DFT results

HSE06 (relaxed in HSE06) gives H at an interstitial site in amorphous In-Ga oxide (In:Ga = 1:5 at. ratio) (remark: a learned potential made the glass; not checked against measurements; the RPA puts such levels lower in energy; some of its traps are shallow in r2SCAN, and may ionise in a larger cell) a standard deviation of the (+1/-1) charge transition level over sites of 0.23 eV and a site-to-site variation (standard deviation) of the +1/-1 level, after any energetically favorable hop at each charge of 0.25 eV. ωB97M-V//ωB97X-D3(BJ) gives the Ni(CO)3⁻/Ni(CO)3(thf) DEA channel (gas phase, intact THF as the neutral fragment) (thf: tetrahydrofuran) (remark: not checked against measurements) an Eth (thermochemical, 0 K) of -0.52 eV. PBE0-D3(BJ)//ωB97X-D3(BJ) gives the gas-phase dissociative ionization e⁻ + Ru(allyl)Cl(CO) → Ru(allyl)Cl + CO⁺ + 2 e⁻ (remark: not checked against measurements) an Eth (thermochemical, 0 K) of 16.07 eV. HSE06 ΔSCF on r2SCAN+rVV10 geometries gives a C atom (bonded to H and 2 C, and to N of the surface) of intact adsorbed RuCp2 on clean (0001) surface of β-Si3N4 (adsorption density 0.67 nm⁻²) (remark: not checked against measurements; the surface is metastable, as it has a lower form; partly dissociated, with a bond stretched by over 18%) a core-level C 1s binding-energy shift (relative to C bonded to H, 2 C and Ru in gaseous RuCp2) of 1.41 eV. harmonic transition-state theory on r2SCAN+rVV10//rev-vdW-DF2 predicts that CH2NH(ads) → CH2(ads) + NH(ads) on Mo(111) (remark: the same calculation in rev-vdW-DF2 missed its lab check on barriers) has a 200 °C forward rate constant, log10(k/s⁻¹) of 4.2, a 300 °C forward rate constant, log10(k/s⁻¹) of 5.8, a 400 °C forward rate constant, log10(k/s⁻¹) of 6.9, a log10 of the reverse rate constant in s⁻¹ at 300 °C, per site at unit coverages of 0.2 and a log10 of the reaction probability per incident gas molecule at 300 °C of 0.0. HSE06-D3//r2SCAN+rVV10 gives adsorbed NH3 on an isolated S-deficient MoS2 monolayer, one out of every 16 upper-face S atoms being absent (non-dissociative adsorption, θ = 0.72 nm⁻²) (remark: not checked against measurements) a binding energy to the surface (negative if bound) of -0.42 eV. LAK predicts that BiPtSe in P2_13 (r²SCAN geometry) has a vF (Fermi-surface average) of 4.91 ×10⁵ m/s. r2SCAN on r2SCAN+rVV10 geometries gives a Cl atom (in Cl3Ge; bonded to Ge; one of 2 alike) of reacted GeCl4 (split into Cl3Ge (on Al and O) and Cl (on Al)) on pristine (0001) facet of α-phase Al2O3 (adsorption density 0.73 nm⁻²) (remark: other products may be lower) a Bader charge on Cl in the ground state of -0.42 e, a Bader atomic charge q(Cl) in the core-hole final state, hole charge counted of 0.18 e, a ΔN_Bader of the adsorbate (core-hole state minus ground state, overestimates charge transfer) of 0.19 and an initial-state Cl 2p3/2 CLS range over like atoms (max − min) of 0.10 eV.